Calculated properties

## Cd3Hg2SeTe4 (I-4m2, no. 119)
Stillinger-Weber (force field) results
mean atomic volume: 32.5 A^3/atom